Calculated properties

When the band of the antisymmetric deformation of CH3 bonded to Si (the lower in wavenumber of 2 such; 5 modes per cell) at the reacting site after the step SiMe3Cl → SiMe3* + Cl* on Al2O3(0001) (α phase, bare surface) (in-plane cell area of 1.4 nm²) is calculated with r2SCAN+rVV10 (remark: such values missed their lab check in r2SCAN+rVV10; other bonds also changed, which the equation doesn't show; the product may have lower forms), the lowest harmonic normal-mode frequency within the band is 1413 cm-1, the ν̃_harm of the band's highest-wavenumber component is 1454 cm-1, the harmonic wavenumber for polarization perpendicular to the surface is 1440 cm-1 and the harmonic vibrational frequency (E ∥ surface) is 1432 cm-1.

When the aqueous [Pt(C3H4N2)(OH)4(H2O)] complex (octahedral, singlet, ligand bound by 1 ring N, protonated at ring N; ligand, in any protonation state: imidazole) is calculated with ωB97M-V/SMD//B3LYP-D4 with no outer waters, the Pt IAO atomic charge is 1.70 e, the intrinsic atomic orbital charge on the imidazole ligand is 0.32 e, the average IAO charge per hydroxide ligand is -0.56 e, the IAO charge on the water ligand is 0.20 e and the IAO partial charge of the most positively charged hydrogen atom is 0.445 e.

We ran PBE0-D3(BJ) on r2SCAN+rVV10 geometries on one NO molecule in organosilicate glass (SiCOH) with one methyl group to each Si (modelled as Si22C22O33H66) (at one cell's lowest site, centred 1.07 Å from the nearest atom of the undisturbed glass, closest contact O to H 2.72 Å) (remark: not checked against measurements; the glass is a bond-switching model; the search can miss sites where the gas takes an electron or reacts) and found that its solution energy E_sol (gas-phase reference, negative = bound) is -0.22 eV.

We ran transition-state theory with Eckart tunneling on ωB97M-V//ωB97X-D3(BJ) on the gas-phase protolysis Pt(MeCp)(CH3)3 + CH3CH2OH → Pt(CH3CH2O)(MeCp)(CH3)2 + CH4 (remark: this method missed its lab check on rates) and found that its log10 of the ratio of reaction rate to collision rate at 100 °C in the high-pressure limit is -30.4, its log10 of the ratio of reaction rate to collision rate at 200 °C in the high-pressure limit is -25.3, its log10 of the ratio of reaction rate to collision rate at 300 °C in the high-pressure limit is -21.9 and its log10 of the ratio of reaction rate to collision rate at 400 °C in the high-pressure limit is -19.5.

When an O vacancy with added 2 F near the interface of amorphous Hf0.5Zr0.5O2 on amorphous SiO2 (1.2 Å into the amorphous Hf0.5Zr0.5O2 from interface 1) is calculated with r2SCAN (remark: one site in one model; includes a wider rearrangement of the stack; not checked against measurements), the binding energy of 2 F relative to free atoms (positive = bound), in charge state 0 before and after is 12.62 eV and the binding energy against dissociation into 2 free F atoms (positive = bound), at EF = EC of amorphous Hf0.5Zr0.5O2 is 12.62 eV.

When Si2Cl6 on Si-terminated tetragonal MoSi2(112) with 4.8 preadsorbed Br atoms per nm² (in-plane cell area 1.24 nm²) is calculated with r2SCAN+rVV10//rev-vdW-DF2 (remark: the same calculation in rev-vdW-DF2 missed its lab check on clean surfaces), the chemisorption or physisorption energy (negative if bound) is -0.42 eV and the E_ads − E_ads(clean surface), positive if weaker is 0.17 eV.

We ran LAK on r2SCAN geometries on an In atom (bonded to 6 O; 3.84 Å from the defect) at interstitial H (charge -1; as a hydroxyl; nearest metals In at 2.6 Å, In at 2.7 Å, In at 2.8 Å, In at 3.5 Å and In at 3.6 Å) in amorphous In2O3 (remark: such values missed their lab check, which had only other elements; a learned potential made the glass; the structure isn't a minimum in HSE06; it may ionize in a larger cell; metals trap two of the electrons, and in HSE06 such forms are almost never as stable as charge +1; includes a lasting rearrangement of the glass) and found that its QCC C_Q for In-115 is -145 MHz.

We ran r2SCAN on HSE06 geometries on the Mg-Ge pair (Mg_Zr–Ge_Zr) in m-ZrO2 (charge -1, spin 1/2, about C1 symmetry, nucleus: Zr with 7 O at 2.04 to 2.29 Å, 6.69 Å from the atom with the most spin) (remark: this charge is never the stable one) and found that its quadrupole interaction constant eQV_zz/h for zirconium-91 is -24.2 MHz and its atomic spin population (Voronoi partitioning) is 0.001 electrons.

When Ge incorporated on the Hf sublattice (Ge_Hf) in ZrHfO4 (Pc, monoclinic) (μ_tot(q = +1) = 1 μB, μ_tot(q = 0) = 0 μB) is calculated with HISS + one-dimensional multiphonon theory with HSE06 coupling (remark: the carrier changes its orbital on the way; the host also self-traps holes; from an extrapolated curve; near or past the s-wave limit, so it only shows fast capture; such values missed their lab check badly, and real capture can be far faster), the direct non-radiative multiphonon capture cross-section for holes at room temperature, defect initially in charge state 0 is 1.6e-14 cm².

We ran BEEF-vdW on rev-vdW-DF2 geometries on an ordered monolayer of the thiol C11H24S (R-SH → RS* + H*, R = undecyl, H* on a surface anion) on bare wurtzite ZnO(10-10) (remark: not checked against measurements; a small difference, which magnifies errors) and found that its incremental reaction energy per added molecule (2.98 → 3.98 nm⁻², negative if exothermic) is -2.0 eV and its incremental reaction energy per added molecule (3.98 → 4.47 nm⁻², negative if exothermic) is -1.6 eV.

When the N-C pair (N_i–C_i) in 4H-SiC (P6_3mc, hexagonal) (ground-state configuration in each charge state) is calculated with r2SCAN (remark: not checked against measurements), the relaxation volume for q = +1, EF at the VBM is 18.9 Å³, the relaxation volume of the defect with charge +1, electron chemical potential at the CBM is 19.3 Å³, the dE_f/dε_∥ ((001) biaxial strain, tension positive, charge state +1, EF = E_VBM) is -742 meV/%, the rate of change of the formation energy with uniaxial-stress tensile strain along [100], q = +1, Fermi energy at the valence band edge, lowest value over orientations is -441 meV/% and the maximum strain derivative of the defect formation energy over orientations, uniaxial tension along [100], charge state +1, Fermi level at the VBM is -9 meV/%.

When isolated Ag(ads) on biaxially strained Co(0001) (ε = −1.5%, compressive) is calculated with RPBE, the shortest adatom–Co bond length at the saddle point of the hop with the lowest activation energy is 2.60 Å, the hTS of the easiest hop (zero at the clean surface's outermost atom) is 2.25 Å, the QTAIM (Bader) charge at the saddle point of the lowest-barrier hop is 0.01 e and the Hirshfeld spin moment (absolute value) of the diffusing adatom at the top of the lowest hopping barrier is 0.00 μ_B.

We ran r2SCAN+rVV10 on the etch step (*Ge)2(*GeI)GeI + HI(g) → (*Ge)2GeI2 + *GeHI (HI breaking the Ge-Ge dimer bond) on I-Ge(100) surface (2×1, 1 I on each dimer atom) (simulation cell of 1.28 nm²) and found that its out-of-plane dipole change per cell at the transition state (relative to the surface before reaction, positive outwards) is -0.07 e Å, its transition-state Hirshfeld charge of the reacting iodine atom is -0.07 e, its transition-state Hirshfeld charge of the reacting hydrogen atom is -0.04 e and its Δμ⊥ per cell (initial surface → adsorbed products, outward positive) is 0.01 e Å.

We ran r2SCAN on an O atom (bonded to 2 Ga and 1 Zn; 3.19 Å from the defect) at an O vacancy (charge +2; the missing O was bonded to 2 Ga and 1 Zn; nearest metals Ga at 1.9 Å, Zn at 2.3 Å, Ga at 2.6 Å, Zn at 3.2 Å and Zn at 3.2 Å) in amorphous InGaZnO_x (In/Ga/Zn molar ratio 1/2/1) (remark: not checked against measurements; a learned potential made the glass; without the cell's charged background, about 0.2 eV higher per unit of positive charge; with the core hole its sign may differ) and found that its O 1s binding energy shift without final-state effects, relative to the O average in the defect-free film is 0.33 eV and its initial-state O 1s core-level shift (CLS) from the same atom's binding energy in the pristine structure is 0.00 eV.

We ran HISS on an interstitial O2 molecule in amorphous Ga-Zn oxide (Ga:Zn = 1:2) (mean over sites beside voids, Fermi level at the conduction band minimum, against O2 gas) (remark: a learned potential made the glass; not checked against measurements, and a related check on crystals missed; without dispersion) and found that its formation energy of the defect in the 0 charge state is 0.45 eV, its formation energy of the defect in the -1 charge state is -0.70 eV and its formation energy of the defect in the -2 charge state is -1.80 eV.

We ran a mean-field microkinetic model on optB88-vdW//rev-vdW-DF2 (worse than guessing on published processes) on the thermal ALD cycle Ti(CH3)Cl3 → purge → (CH3)3CNH2 → purge for TiN on the N/Ti-terminated (100) surface of TiN (doses: 10 Pa for 2 s then 100 Pa for 10 s, with 5 s purges) (remark: this model missed its lab check; the model lacks some of a nitride's states, so a lack of growth may be false; growth from the precursor alone may be false; the model has no sink for the precursor's carbon, so any that stays limits growth; no growth of TiN; that may be false, as this functional puts deposition too far uphill) and found that its net number of N atoms deposited per unit area per cycle at 100 °C is 0.00 atoms/nm² and its net number of Ti atoms deposited per unit area per cycle at 100 °C is 0.00 atoms/nm².

We ran harmonic transition-state theory on RPBE//rev-vdW-DF2 on the reaction Si2Cl6* → 2 SiCl3* on Si-terminated TaSi2(10-12) precovered with 15.7 F per nm² (1.53 nm² cell) (remark: the layer has a lower arrangement that the search missed; the barrier may be far too high, as the path may not begin at the reactant's lowest pose; the surface itself rearranges; counts from the reactant's rearranged layer; the top may be too high, as its layer is in a higher form than the reactant's; the search may have missed a lower arrangement of the layer; may include a further rebuilding of the surface; may be too fast, as any rise to the separated fragments isn't counted; further bonds break past the saddle) and found that its log10(reaction probability per collision from the gas) at 300 °C, site blocking by the layer ignored is -54.0.

We ran RPBE on a single Ir adatom on Ni(111) under 1.5% of biaxial tension (remark: not checked against measurements) and found that its lowest hopping diffusion barrier is 0.074 eV.

We ran r2SCAN on an O atom (bonded to 1 In and 2 Zn; 3.65 Å from the defect) at an O vacancy with one H 3.8 Å away (charge -1; as H on metal; the missing O was bonded to 3 In and 1 Zn; the metals nearest to the vacant site are Zn at 1.8 Å, In at 1.8 Å, In at 2.2 Å, Zn at 2.9 Å and In at 3.2 Å) in indium zinc oxide (amorphous, 2 In per 1 Zn) (remark: such values missed their lab check; a learned potential made the glass; it may ionize in a larger cell; metals trap two of the electrons, and in HSE06 such forms are almost never as stable as charge +1) and found that its ¹⁷O quadrupolar coupling constant C_Q is 3.83 MHz and its quadrupolar asymmetry parameter ηQ is 0.73.

We ran r2SCAN with semicore states on an In atom (bonded to 5 O at 2.05 to 2.27 Å) in amorphous In-Zn oxide (In:Zn = 1:1) (defect-free, quenched sample 6) (remark: such values missed their lab check, which had only other elements; a learned potential made the glass) and found that its QCC C_Q for In-115 is -319 MHz.

We ran TASK on a Si dangling bond (backed by two Si and one O) with added O near the interface of HfO2/SiO2 on Si(001) (depth 0.6 Å in the Si, upper (001) face against SiO2, interface 1) (remark: one site in one model; shallow levels aren't counted; a lower structure may be missing; the passivant also bonds to other atoms; the defect moves or rebonds away from this site) and found that its stable defect charge at EF − EV = 0, with EV that of Si is 1 e and its charge state of lowest formation energy at the Si conduction band minimum is -1 e.

We ran ωB97M-V/SMD//B3LYP-D4 on breaking of the Si–O bond in the SiO2 model compound Si(OSiH3)2(OH)-OH by the HO2⁻ ion (its O–O bond remaining unbroken) under aqueous conditions (explicit solvation by 3 further H2O, 1 mol dm⁻³ etchant, by an associative mechanism) (remark: this method missed its lab check) and found that its relative electronic energy of the pre-reactive complex (separated reactants set to zero) is -85.5 kJ mol⁻¹, its relative electronic energy of TS1 (Si–O bond forming, separated reactants = 0) is -43.2 kJ mol⁻¹, its ΔEel (separated reactants → INT1 adduct) is -75.0 kJ mol⁻¹, its electronic energy of the second saddle point (H transfer) relative to the separated-reactant asymptote is -16.7 kJ mol⁻¹, its relative electronic energy of the second intermediate (adduct, separated reactants set to zero) is -15.6 kJ mol⁻¹ and its electronic energy of TS3 (Si-O bond cleavage) relative to the separated reactants is -11.9 kJ mol⁻¹.

We ran binary-encounter-Bethe (BEB) theory on G0W0 levels//ωB97X-D3(BJ) on gaseous SnCl2Br2 (name: dibromodichlorotin) (remark: not checked against measurements) and found that its total electron-impact ionization cross section at 100 eV is 17.0 Å², its total electron-impact ionization cross section at 200 eV is 12.8 Å², its total electron-impact ionization cross section at 500 eV is 7.15 Å² and its total electron-impact ionization cross section at 1000 eV is 4.25 Å².

When a C atom (in C14H18Ru; bonded to 3 C) of reacted Ru(EtCp)2 (rearranged) on bare (0001)-oriented ruthenium surface (coverage 0.99 × 10¹⁴ cm⁻²) is calculated with r2SCAN+rVV10 (remark: other products may be lower), the shortest C–C bond length is 1.43 Å, the longest C–C bond length is 1.50 Å and the height along the surface normal, measured from the adsorbate-free slab's topmost heavy atom is 2.4 Å.